PBEsol+U gives LiCo$_2$GaSe$_4$ (I$\bar{4}$2m) a magnetic moment of 0.0 Bohr magnetons per atom. r²SCAN gives Sr$_4$Sb$_2$O (I4mm) an elastic constant C$_{13}$ of 25.19 GPa, an elastic constant C$_{33}$ of 54.69 GPa, an elastic constant C$_{44}$ of 27.15 GPa, a polycrystalline Poisson's ratio ν (Hill average) of 0.223, a longitudinal acoustic velocity (polycrystalline average) of 4.105 km s⁻¹ and an isotropic aggregate V$_S$ of 2.452 km s⁻¹. MACE-MPA-0 (machine-learned potential) gives Ir$_2$Te (P6$_3$/mmc) (remark: doubtful: it relaxed to a cell whose proportions differ from the given one's by over 8%) an elastic constant C$_{44}$ of 58.25 GPa, a polycrystalline Poisson's ratio ν (Hill average) of 0.371, a longitudinal acoustic velocity (polycrystalline average) of 3.710 km s⁻¹, an isotropic aggregate V$_S$ of 1.682 km s⁻¹ and a Θ$_D$ (elastic) of 212.2 K. SevenNet-l3i5 (machine-learned potential) predicts that Sr$_2$La$_2$O$_2$Te$_3$ (C2/m) has a volume of 30 Å3/atom. rev-vdW-DF2 predicts that GeSiC2 (P-6m2) (+1% uniaxial strain along [1-100]) has a min. optical phonon freq. at Γ (imag. as negative) of 42.93 cm⁻¹, a lattice thermal conductivity (κ$_{xx}$ + κ$_{yy}$ + κ$_{zz}$)/3 at room temperature of 54.87 W m⁻¹ K⁻¹, a lattice contribution to the thermal conductivity normal to the c axis at room temperature of 81.47 W m⁻¹ K⁻¹, a lattice contribution to the c-axis thermal conductivity at room temperature of 1.681 W m⁻¹ K⁻¹ and a directionally averaged lattice thermal conductivity at room temperature without isotope scattering of 58.02 W m⁻¹ K⁻¹. HSE03 gives GdGaAl$_3$ (I4mm) a magnetic moment of 1.4 Bohr magnetons per atom. r²SCAN predicts that TaNb$_2$Mo$_3$ (P4/mmm) has a c-axis resistivity–mean free path product of 7.902 10⁻¹⁶ Ω m². In experiments on SnS2 (P63mc), a = 3.645 Å (4H). In experiments on SnS2 (berndtite, P-3m1), the density is 4.5 g/cm³ (synthetic). r2SCAN+D3(BJ) predicts that 4H-stannic sulfide has a lattice constant a of 3.658 angstrom, a c of 11.90 angstrom, a mass per unit volume of 4.403 g/cm^3, a mean nearest-neighbour (NN) spacing of 2.569 angstrom, a distance from sulfur to the closest atom in its first coordination shell of 2.568 angstrom and a maximum first-shell S–neighbour separation r$_{max}$ of 2.569 angstrom. r²SCAN gives SiSn (Pmma) (+3.6% biaxial strain in the (001) plane) a lattice constant a of 4.335 angstrom, a lattice parameter b of 4.412 angstrom, a c of 5.869 angstrom, a mass per unit volume of 4.343 g/cm^3, a mean nearest-neighbour (NN) spacing of 2.563 angstrom and a distance from silicon to the closest atom in its first coordination shell of 2.490 angstrom. PBEsol gives Sc2Si (P63/mmc) a volume of 18 Å3/atom. PBEsol predicts that Zr2VSi2Ge (Cmmm) has a formation energy per atom of -0.5 eV atom⁻¹. optB88-vdW gives Hf$_2$InN (R3m) a volume of 17 Å3/atom.